DFT results

Compound & Case & Method & Remark & Result \\
\hline
an O vacancy with added 2 H near the interface of HfO2 on GaN(0001) & 0.8 Å into the amorphous HfO2 from interface 1, the Ga face, (0001), of GaN against HfO2 & HISS & one site in one model; includes a wider rearrangement of the stack; a lower structure may be missing; not checked against measurements & binding energy (positive if bound) relative to 2 free H atoms (charge +2 before and after) 6.02 eV; binding energy (positive if bound) relative to 2 free H atoms (Fermi level at mid-gap of GaN) 6.02 eV \\
defect complex V_O + 2 H near the heterointerface of an amorphous Al$_{2}$O$_{3}$ film on amorphous SiO$_{2}$ & a-Al$_{2}$O$_{3}$ side of interface 1, d = 5.2 Å & HSE06 hybrid DFT & one site in one model; a nearby site is lower; a lower state of another sort isn't counted; includes a wider rearrangement of the stack; a lower structure may be missing; the passivant doesn't stay bonded at the defect; an unsure charge correction; not checked against measurements & binding energy (positive if bound) relative to 2 free H atoms (Fermi level at the VBM of amorphous Al2O3) 10.62 eV \\
complex of one oxygen vacancy and 2 hydrogen atoms near the interface of Si$_{4}$O$_{5}$N$_{2}$ on Si(001) & distance from interface 2 into the Si: 0.6 Å & HSE06 hybrid DFT & one site in one model; a nearby site is lower; a lower state of another sort isn't counted; not checked against measurements & binding energy (positive if bound) relative to 2 free H atoms (charge 0 before and after) 4.41 eV; binding energy (positive if bound) relative to 2 free H atoms (Fermi level at the VBM of Si) 4.41 eV; binding energy (positive if bound) relative to 2 free H atoms (Fermi level at mid-gap of Si) 4.41 eV; binding energy (positive if bound) relative to 2 free H atoms (Fermi level at the CBM of Si) 4.41 eV \\
O vacancy with added 2 H near the interface of HfO2/SiO2 on Si(001) (model 2) & 0.0 Å into the silicon from its upper (001) interface with SiO$_{2}$ (interface 1) & r2SCAN meta-GGA & one site in one model; not checked against measurements & binding energy (positive if bound) relative to 2 free H atoms (charge 0 before and after) 4.93 eV; binding energy (positive if bound) relative to 2 free H atoms (Fermi level at the VBM of Si) 4.93 eV; binding energy (positive if bound) relative to 2 free H atoms (Fermi level at mid-gap of Si) 4.93 eV; binding energy (positive if bound) relative to 2 free H atoms (Fermi level at the CBM of Si) 4.93 eV \\
V_O + 2 H near the m-HfO$_{2}$(001)/a-SiO$_{2}$ interface & interface 1, 2.5 Å deep in the monoclinic HfO$_{2}$ & HSE06 hybrid DFT & one site in one model; the passivant doesn't stay bonded at the defect; its depth differs with its charge; not checked against measurements & binding energy (positive if bound) relative to 2 free H atoms (Fermi level at the VBM of monoclinic HfO2) 9.81 eV \\